Computed values

formula; system; method; remark; min. Ru-Ru bond distance [Å]; Ru-Ru bond length (max) [Å]; interatomic distance of the Ru-C bond (substrate to adsorbate) [Å]; interatomic distance of the Ru-W bond (substrate to adsorbate) [Å]
bare Ru(0001); "surface Ru atom (bonded to 9 Ru, and to C and W of the adsorbate; level with the adsorbate-free surface's top heavy atom) beside intact adsorbed W(CO)6, coverage 0.99 per nm²"; r²SCAN+rVV10; at best metastable, as a reacted form is lower; 2.59; 2.78; 1.99; 2.71